## MgO (Fm-3m), vacancy of O, charge +1, spin 1/2, about Oh symmetry, nucleus: Mg with 5 O at 2.01 to 2.09 Å, with the most spin, mean of 6 alike
r2SCAN on HSE06 geometries results
quadrupole coupling eQVzz/h of ²⁵Mg: 5.54 MHz
net spin on the atom (in its Voronoi cell): 0.121 electrons